{"formula": "CrTiZr₂S₈", "sg": "P3̄m1, trigonal", "xc": "r2SCAN+rVV10", "total magnetic moment per atom [Bohr magnetons per atom]": 0.17}
{"formula": "ScFe4Ga", "sg": "F-43m", "case": "spins parallel", "xc": "PBEsol+SOC", "total magnetic moment per atom [Bohr magnetons per atom]": 1.02}
{"formula": "YRuF₆", "sg": "R3̄m, rhombohedral", "xc": "DFT-r2SCAN", "total magnetic moment per atom [Bohr magnetons per atom]": 0.12}
{"formula": "RhScBaO₆", "sg": "P3̄1c, trigonal", "case": "-3% biaxial strain parallel to (0001), zero out-of-plane strain", "xc": "DFT-PBEsol", "total magnetic moment per atom [Bohr magnetons per atom]": 0.21}
{"formula": "Co₇Mn", "sg": "Fm3̄m, cubic", "case": "at p = 9 GPa", "xc": "DFT-PBEsol", "total magnetic moment per atom [Bohr magnetons per atom]": 1.35}
{"formula": "CrPb2", "sg": "P6222", "xc": "optB88-vdW+SOC", "total magnetic moment per atom [Bohr magnetons per atom]": 1.43}
{"formula": "wolframite-type nickel tungstate", "case": "+−+− spin arrangement", "xc": "HSEsol", "total magnetic moment per atom [Bohr magnetons per atom]": 0.00}
{"formula": "Pt₂Co", "sg": "Immm, orthorhombic", "case": "parallel spin configuration", "xc": "DFT (LDA)", "total magnetic moment per atom [Bohr magnetons per atom]": 0.83}